DFT results

PBEsol gives Nb diffusion along the coincidence interface of Cu(111) with β-Si3N4(0001) (9:1 coincidence cell, rotation angle 0°, Si3N4 strained by -0.3% and -0.3%) (remark: the same calculation in r2SCAN missed its lab check; an idealized interface; may depend on the cell's width) an activation energy in the easiest direction minus the bulk value of -0.07 eV and an activation enthalpy of s·δ·D_gb relative to volume diffusion, lowest-energy direction of -0.76 eV.
r2SCAN predicts that Si self-diffusion along the Σ9 (221)[1-10] symmetric tilt grain boundary in diamond-cubic Si (charge 0) (remark: not checked against measurements; not relaxed in its magnetic state) has an activation energy in the easiest direction minus the bulk value of -0.91 eV.
RPBE predicts that P diffusion along the coincidence interface between Cu (111) and the Ta-terminated (0001) face of WC-type TaN (4:3 coincidence cell, rotation angle 30°, TaN strained by -0.6% and -0.6%) (remark: the same calculation in r2SCAN missed its lab check; an idealized interface; may depend on the cell's width) has an activation energy in the easiest direction minus the bulk value of -0.60 eV and an activation enthalpy of s·δ·D_gb relative to volume diffusion, lowest-energy direction of -1.37 eV.
PBEsol gives Cu diffusion along the Σ7 (21-30)[0001] symmetric tilt grain boundary in hcp Ru (remark: the same calculation in r2SCAN missed its lab check; may depend on the cell's width) an activation energy in the easiest direction minus the bulk value of -2.60 eV and an activation enthalpy of s·δ·D_gb relative to volume diffusion, lowest-energy direction of -3.36 eV.